DFT results

PET-OMAD-S+D3(BJ) (machine-learned potential) run on BiBr₆Sb in R3 finished: formation energy per atom = -0.9 eV atom⁻¹
PBE run on In₂S₃ in P6₁ (remark: doubtful: it includes the strain energy of another functional's geometry) finished: formation energy per atom = -0.5 eV atom⁻¹; vs experimental value: In2S3 (I41/amd): formation enthalpy = -85 kcal/mol (298 K)